Crystal & Symmetry & Case & Functional & Remark & Result \\
\hline
uncovered (110) surface of GeO₂ with the rutile structure & - & ordered monolayer of the sulfonic acid C18H38O3S (R-SO3H → RSO3* + H*, R = octadecyl, H* on a surface anion), molecules packed at 3.74 per nm², 2 to a cell & optB88-vdW on rev-vdW-DF2 geometries & not checked against measurements; sensitive to the slab's thickness & SAM formation energy per molecule vs the unfunctionalized surface and gas-phase precursor (negative if exothermic) -4.11 eV \\
4H-carborundum & P6₃mc & C-site Be (Be_C), 4H polytype, charge -1, spin 1/2, on the quasi-cubic site of C, about Cs symmetry, nucleus: C with 4 Si at 1.88 to 1.92 Å, 3.08 Å from the atom with the most spin, mean of 2 alike & PBEsol on HSE06 geometries & - & carbon-13 contact hyperfine coupling 20.5 MHz; ¹³C anisotropic hyperfine parameter b (A∥ = a + 2b) 8.49 MHz; local spin population from Voronoi analysis 0.081 electrons \\
amorphous SiO₂ slab bearing 4.1 OH per square nanometer of surface & - & band of the bend of OH bonded to Si (mixed with the Si-O stretch of OH bonded to Si; motion of the slab's own bonds; the 2nd highest in wavenumber of 3 such; one mode per cell) at the reacting site before the step O-H* + (O)2Hf(C5H5)(NMe2)* → (O)3Hf(C5H5)* + HNMe2 (earlier: HfCp(NMe2)3 binds at O-H and loses NMe2 as HNMe2, then the grafted group loses NMe2 as HNMe2 to another O-H), simulation cell of 1.5 nm² & r2SCAN+rVV10 & one small patch, and a learned potential made the glass & contribution of the assigned motion to the band 43 % \\
AlCl₂* → AlCl* + Cl* on the Al-terminated Ni₂Al₃(101̄1) surface & - & - & r2SCAN+rVV10//rev-vdW-DF2 & this method puts whole depositions too far uphill & reaction energy with each species adsorbed separately -0.60 eV \\
wurtzite BeO & P63mc & interstitial Au & r2SCAN with HSE06 band edges & a lower state may be missing; a further charge may be stable; the carriers may be the host's own; the guest may have taken a host atom's site & lower limit of the stable charge states -1 e \\
interstitial hydrogen near the interfaces of a ZrO₂/SiO₂ bilayer dielectric on Si(001) & - & 2.7 Å into the amorphous SiO2 from interface 3, the second interface of SiO2 with ZrO2, bonded to 1 O at charge +1, bonded to 1 Si at charge -1, Fermi level at the VBM of Si, against H2 molecules & HISS & one site in one model; not converged with the cell's size; not checked against measurements & E_form(q = -1) 0.90 eV \\
tantalum(III) nitride (TaN) & P6̄2m & N-site Mn (Mn_N) & optB86b-vdW on r2SCAN geometries & not checked against measurements; may not be converged with the cell's size & solution energy of Mn relative to bulk Mn and N₂ 6.78 eV \\
CrF3(01-12) at its fivefold site & - & reaction Cr(hfac)* + 2 F* → Cr vacancy + CrF2(hfac)(g) at a top Cr atom (originally bonded to 5 F), 1.27 nm² cell & r2SCAN+rVV10 & not checked against measurements; includes a rearrangement of the surface & desorption energy of the volatile etch product 7.20 eV \\
bilayer of GaSe-type Ga2SSe (S-Ga-Ga-Se from the bottom) on ZrS2 sliding from AbC AccA to AbC BaaB stacking & - & stacking order: bottom → top, anions: uppercase, in-plane lattices: strained to match & rev-vdW-DF2 & not checked against measurements & unit cell length a 3.676 Å; change in the electrostatic potential step (top vacuum minus bottom vacuum) -57.6 mV; reversible 2D polarisation P_⊥ (half the absolute change in perpendicular dipole moment per unit area) 0.255 pC/m \\
Ta4N5 & I4/m & Ru on Ta's site, rich limits set by the pure elements or spontaneous vacancies, ignoring other compounds & optB86b-vdW on r2SCAN geometries & not checked against measurements & solution energy of Ru under Ta-rich conditions, relative to bulk Ru 3.93 eV; solution energy of Ru under N-rich conditions, relative to bulk Ru 1.38 eV \\
trinickel aluminide (Ni₃Al) & Pm3̄m & randomly placed Ni atoms on Al sites, 23% Al-site defects, equivalent to 5.8 in every 100 lattice sites, spins initialized ferromagnetically, lattice vibrations neglected, direction-averaged & r2SCAN + Kubo-Greenwood on PBEsol geometries & the extrapolation to zero broadening is over 20% unsure; spin-orbit coupling, which is left out, would probably raise it; functionals differ widely on it; any ferromagnetism of this host is weak, and may not be real; this functional tends to overestimate metals' moments & spin-resolved residual resistivity for spin aligned with the starting magnetization 33 uOhm cm; residual electrical resistivity of the down-spin subband alone (initial moments taken as spin up) 120 uOhm cm \\
cubic gallium monoarsenide & - & interstitial C atom (Cᵢ), net magnetization 2 μB (q = 0), 1 μB (q = -1) & HSE06 & the spin is unsure & (0/−) defect level above the top of the valence band 1.02 eV; (0/−) defect level below the bottom of the conduction band 0.33 eV \\
monoclinic zirconium(IV) oxide & - & Zr-site Os (Os_Zr), charge +1, spin 3/2, about C1 symmetry, nucleus: Zr with 7 O at 2.04 to 2.25 Å, 3.22 Å from the atom with the most spin & PBEsol on HSE06 geometries & - & local spin population from Voronoi analysis 0.007 electrons \\
the reaction Ni(tmeda)Cl2* → Ni(CH3N(CH2)CH2CH2N(CH3)CH3)Cl2* + H* on Ni/Si-terminated NiSi(111) precovered with 7.8 Ni per nm² & - & 1.54 nm² cell, tmeda: tetramethylethylenediamine & rev-vdW-DF2 & - & transition-state C–H bond length for the bond being broken 1.65 Å; absolute value of the transition-state imaginary frequency, frozen slab 510 cm^-1; net charge on the adsorbate at the saddle point (Bader partitioning) -0.49 e; change in forward activation energy on including zero-point energy -0.18 eV \\
cubic yttrium sesquioxide & - & Ge-Al pair (Ge_Y–Al_Y), charge 0, spin 1/2, on the Y site with 6 O at a mean 2.28 Å and the Y site with 6 O at a mean 2.28 Å, about C1 symmetry, nucleus: O with 1 Ge at 1.82 Å and 2 Y at 2.25 to 2.32 Å, 1.82 Å from the atom with the most spin & r2SCAN on HSE06 geometries & this charge is never the stable one; in a test radical the isotropic part was over 25% off the all-electron value & isotropic hyperfine parameter a for ¹⁷O -46.3 MHz; uniaxial hyperfine constant b of the oxygen-17 nucleus (A∥ = a + 2b) -14.7 MHz \\
amorphous In-Ga-Zn oxide (In:Ga:Zn = 3:1:2) & - & O atom (bonded to 2 In and 1 Ga; 1.97 Å from the defect) at interstitial H (charge +1; as a hydroxyl; nearest metals In at 2.4 Å, In at 2.4 Å, Ga at 2.4 Å, Zn at 2.6 Å and Zn at 3.2 Å) & HSE06 on r2SCAN geometries & such values missed their lab check; a learned potential made the glass & oxygen-17 quadrupolar coupling C_Q 4.74 MHz \\
gas-phase proton-transfer reaction Ta(OH)F₄ + H₂O → Ta(OH)₂F₃ + HF & - & - & r2SCAN-D4//ωB97X-D3(BJ) & the same calculation in ωB97M-V missed its lab check on transition metals' reaction enthalpies & enthalpy change from reactants to products at 298 K 34.6 kJ mol⁻¹ \\
fivefold site on the (100) surface of ScF₃ & - & ligand transfer F* + HCOOH → HCOO* + HF, which hands HCOO to a top Sc atom (originally bonded to 5 F), cell area 1.62 nm² & r2SCAN+rVV10 & not checked against measurements; the product has a lower form & ΔE_r from isolated reactants to desorbed products -0.09 eV; reaction energy of the product desorption step 1.42 eV \\
Cl elimination from Mo((CH₃)₃CN)2Cl₂* to Mo((CH₃)₃CN)2Cl* + Cl* on the O-covered (11.4 per nm²) (110) face of molybdenum & - & A = 1.75 nm² & r2SCAN+rVV10//rev-vdW-DF2 & the same calculation in rev-vdW-DF2 missed its lab check on clean surfaces' barriers; the layer rearranges into a higher form than its reference, and a lower one may exist; it may split as it lands; the layer has a lower arrangement that the search missed; the barrier may be too high, as the path starts above the reactants' lowest state & forward activation barrier from the adsorbed reactant 1.02 eV \\
TiC & Fm-3m & dissolved Pd, rich limits set by the pure elements or spontaneous vacancies, ignoring other compounds & r²SCAN & not checked against measurements & equilibrium interstitial diffusion activation energy Q in the Ti-rich limit, measured from its lowest-energy site 5.84 eV; equilibrium interstitial diffusion activation energy Q in the C-rich limit, measured from its lowest-energy site 6.43 eV \\
pentamolybdenum trisilicide (Mo₅Si₃) & I4/mcm & W₅Si₃ prototype, [100] tensile loading, all other stresses zero & PBEsol & not checked against measurements & engineering tensile strain at peak stress 17.5 % \\
the aqueous cleavage of the In-As bond of In(OH)2(H2O)-AsH2 (a cluster model of InAs) by water & - & 6 further explicit waters, in pure water, hydrolysis & PBE0-D3(BJ)/SMD//B3LYP-D4 & this method missed its lab check; the metal has fewer neighbors than in many solids, so may react far more easily than its film; the metal may hold too few waters; ωB97M-V's barriers on metals are below measured ones & free energy of activation ΔG_act (25 °C, max. rise from reactants or any prior minimum) 87.3 kJ mol⁻¹; log10 of the per-bond transition state theory rate in s⁻¹ at 25 °C in pure H2O -2.5 \\
GaAl7N8 & Cm & Au on Ga's site, an ordered alloy & r2SCAN with HSE06 band edges & - & zero-phonon line for hole capture in charge state -2 2.83 eV; d_FC (hole capture, initial charge state -2) 0.51 eV; average vibrational quantum for hole capture by a center of charge -2 72 meV; Huang–Rhys factor (lower bound) for hole capture in the -2 charge state 7.1; classical barrier height E_b for nonradiative h⁺ capture at q = -2 2.62 eV; emission FWHM at 300 K for hole capture in charge state -2 0.48 eV \\
amorphous Ga2O3 & - & O atom (bonded to 3 Ga; 3.88 Å from the defect) at interstitial H (charge -1; as a hydroxyl; nearest metals Ga at 2.5 Å, Ga at 2.6 Å, Ga at 2.9 Å, Ga at 3.2 Å and Ga at 3.2 Å) & r²SCAN & not checked against measurements; a learned potential made the glass; it may ionize in a larger cell; metals trap two of the electrons; without the cell's charged background, about 0.2 eV higher per unit of positive charge; with the core hole its sign may differ & initial-state oxygen 1s core-electron binding energy minus its mean value in the film without defects -0.07 eV; initial-state ΔBE(O 1s) vs. the same atom without the defect -0.01 eV \\